DFT results

formula  symmetry  case  theory  result  measured
TaS2  R-3m  -  r2SCAN+rVV10  unit-cell parameter a 3.365 Å; cell parameter along the c axis 36.20 Å  a = 3.335, c = 35.85 Å (6R)
MoNbSe4  -  neutral vacant selenium site (next to 2 Mo and 1 Nb) in a sheet, periodic cell with 36 atoms  rMS-RPBEl  N(E) within ~0.4 eV of EF 0.454 states/eV per atom  -